Simulation summary

According to DFT-r2SCAN, a Co3Ti electrode on amorphous alumina (remark: a learned potential made the glass) has a Φ_m of the separated electrode of 3.85 eV and an unrelaxed work of separation of 2.23 J m⁻².

According to DFT-r2SCAN, a BaSb electrode on amorphous zirconia (remark: a learned potential made the glass) has a Φ_m of the separated electrode of 2.55 eV and an unrelaxed work of separation of 1.60 J m⁻².

According to DFT-r2SCAN, Nb3Ta on amorphous Al2O3 (remark: a learned potential made the glass) has a Φ_m of the separated electrode of 3.77 eV and an unrelaxed work of separation of 2.80 J m⁻².

According to DFT-r2SCAN, CoLu on amorphous Al2O3 (remark: a learned potential made the glass) has a Φ_m of the separated electrode of 3.04 eV and an unrelaxed work of separation of 2.70 J m⁻².

At the DFT-r2SCAN level, a Hf3Ni electrode on amorphous hafnium oxide (remark: a learned potential made the glass) shows a Φ_m of the separated electrode of 3.62 eV and an unrelaxed work of separation of 3.78 J m⁻².

At the DFT-r2SCAN level, a ReW electrode on amorphous hafnium oxide (remark: a learned potential made the glass) shows a Φ_m of the separated electrode of 4.39 eV and an unrelaxed work of separation of 3.17 J m⁻².

At the DFT-r2SCAN level, Pt3Hf on amorphous HfSiO4 (remark: a learned potential made the glass) shows a Φ_m of the separated electrode of 4.56 eV and an unrelaxed work of separation of 1.19 J m⁻².

According to DFT-r2SCAN, a Fe3Os electrode on amorphous alumina (remark: a learned potential made the glass) has a Φ_m of the separated electrode of 4.17 eV and an unrelaxed work of separation of 1.90 J m⁻².

According to DFT-r2SCAN, Pt3Sb on amorphous Al2O3 (remark: a learned potential made the glass) has a Φ_m of the separated electrode of 4.70 eV and an unrelaxed work of separation of 0.347 J m⁻².

At the DFT-r2SCAN level, a NbW electrode on amorphous hafnium silicate (remark: a learned potential made the glass) shows a Φ_m of the separated electrode of 3.71 eV and an unrelaxed work of separation of 2.17 J m⁻².

According to DFT-r2SCAN, CuTa on amorphous ZrO2 (remark: a learned potential made the glass) has a Φ_m of the separated electrode of 4.13 eV and an unrelaxed work of separation of 2.01 J m⁻².

At the DFT-r2SCAN level, a rhenium electrode on amorphous zirconia (remark: a learned potential made the glass) shows a Φ_m of the separated electrode of 4.55 eV and an unrelaxed work of separation of 3.05 J m⁻².